Simulation summary

Ga2MgGeN4 (Pmm2, #25), biaxial ε∥ = -1%, (001) plane
functional: PBEsol
E(ε) − E(0): 1.695 meV/atom
avg. in-plane stress (+ = tension): -2.268 GPa

NbTiGe2Si2 (C2, #5)
functional: revPBE
density of electronic states g(E) within roughly 0.2 eV on either side of the Fermi level: 0.293 states/eV per atom